crystal & symmetry & system & method & remark & result \\
\hline
CoPtAl2 & Pmc21 & - & r²SCAN & - & density of states within about 0.2 eV of the Fermi energy 0.543 states/eV per atom \\
ordered Ta2Mo0.5W0.5Co & P4/mmm & +1.5% biaxial strain in the (110) plane & GGA-PBE & - & density of states within about 0.2 eV of the Fermi energy 0.613 states/eV per atom; spin polarization P close to the Fermi level 51.81 %; largest single-site spin moment (m_max) 1.111 μB; strain energy Es 7.815 meV atom⁻¹; average of the two in-plane principal stresses (tension taken as positive) 5.305 GPa \\
TiTaC2 & R-3m & - & GGA-PBE & - & density of states within about 0.2 eV of the Fermi energy 0.301 states/eV per atom; mean Fermi speed 6.644 10⁵ m/s \\
CaF2-type CoSi2 & - & -1.6% biaxial strain in the (001) plane & GGA-PBEsol & - & density of states within about 0.2 eV of the Fermi energy 0.336 states/eV per atom; mean Fermi speed 7.490 10⁵ m/s; strain energy Es 4.126 meV atom⁻¹; average of the two in-plane principal stresses (tension taken as positive) -3.392 GPa \\
CoPtCu6 & P-6m2 & +1.5% biaxial strain in the (0001) plane, other dimensions held & GGA-PBE & - & density of states within about 0.2 eV of the Fermi energy 0.825 states/eV per atom; spin polarization P close to the Fermi level -61.94 %; largest single-site spin moment (m_max) 1.616 μB; average of the two in-plane principal stresses (tension taken as positive) 5.049 GPa \\
CoPd3Ni2 & Amm2 & +3% biaxial strain in the (001) plane & DFT-LDA & - & density of states within about 0.2 eV of the Fermi energy 1.526 states/eV per atom; spin polarization P close to the Fermi level -77.52 %; largest single-site spin moment (m_max) 2.043 μB \\
SrZn2Ge2 & I4/mmm & +2% uniaxial strain along [100] & GGA-PBEsol & - & density of states within about 0.2 eV of the Fermi energy 0.226 states/eV per atom; strain energy Es 2.111 meV atom⁻¹; uniaxial stress (+ tensile, − compressive) 1.663 GPa \\
NbNiSi2 & I-4m2 & - & GGA-PBE & - & density of states within about 0.2 eV of the Fermi energy 0.408 states/eV per atom; mean Fermi speed 4.176 10⁵ m/s \\
Hf2MoNbN4 & P-6m2 & - & r²SCAN & - & density of states within about 0.2 eV of the Fermi energy 0.404 states/eV per atom \\
CdMnO2 & R-3m & -1.2% biaxial strain in the (0001) plane & GGA-PBE & doubtful & density of states within about 0.2 eV of the Fermi energy 0.181 states/eV per atom; spin polarization P close to the Fermi level 83.97 % \\
AgCuPdSn & Pmm2 & on the lattice of AgCuNiSn & r²SCAN & doubtful: it relaxed to a cell whose proportions differ from the given one's by over 8% & density of states within about 0.2 eV of the Fermi energy 0.291 states/eV per atom \\
Pt2Pd2GeSi3 & Pm & -1.2% uniaxial strain along [100] & GGA-PBEsol & - & density of states within about 0.2 eV of the Fermi energy 0.258 states/eV per atom; strain energy Es 1.147 meV atom⁻¹; uniaxial stress (+ tensile, − compressive) -2.134 GPa \\